First-principles data

Within QSGW with the vertex, MgBeH$_4$ (Pnma) is found to have a vertex-corrected QSGW band gap of 6.78 eV and a lowest direct QP bandgap (QSGW incl. vertex correction) of 7.31 eV.
Within QSGW with the vertex, ZnGaON (R3m) is found to have a vertex-corrected QSGW band gap of 3.45 eV and a lowest direct QP bandgap (QSGW incl. vertex correction) of 3.45 eV.
Within QSGW with the vertex, K$_2$ZnZrSe$_3$S (Cm) is found to have a vertex-corrected QSGW band gap of 1.89 eV and a lowest direct QP bandgap (QSGW incl. vertex correction) of 1.89 eV.
SnGe$_3$(SeO$_3$)$_8$ (R-3) was studied in QSGW with the vertex, where its vertex-corrected QSGW band gap equals 6.87 eV and its lowest direct QP bandgap (QSGW incl. vertex correction) equals 7.04 eV.
Within QSGW with the vertex, BaSr3Mg8N8 (P2/m) is found to have a vertex-corrected QSGW band gap of 3.57 eV.
Within QSGW with the vertex, famatinite InGa$_3$As$_4$ is found to have a vertex-corrected QSGW band gap of 1.25 eV and a lowest direct QP bandgap (QSGW incl. vertex correction) of 1.25 eV. When In0.25Ga0.75As (alloy, F-43m) is measured, the band gap is 1.18 eV (film, strained on GaAs, optical measurement).
Within QSGW with the vertex, KPb$_2$BiSe$_2$S$_2$ (C2/m) is found to have a vertex-corrected QSGW band gap of 1.65 eV and a lowest direct QP bandgap (QSGW incl. vertex correction) of 1.77 eV.